Q: What does HSE06+D3(BJ) give for a neutral W vacancy in NbWS4 [P1] (36-atom cell, from the pure elements) (remark: doubtful: it includes the strain energy of another functional's geometry)?
A: The E_f is 6.99 eV.

Q: What does HSE06 give for SrZrSbAsO8 [Cm] (remark: doubtful: two programs disagree under PBEsol)?
A: The average bond length from As to its 4 closest atoms is 1.686 Å.

Task: estimate the r²SCAN result for HfInSe2 [#160] (remark: doubtful: it includes the strain energy of another functional's geometry).
Answer: formation enthalpy -1.06 eV atom⁻¹

Q: What does r²SCAN give for YAgAl [#156]?
A: The mean density of states in a window of roughly ±0.4 eV centred on EF is 0.504 states/eV per atom.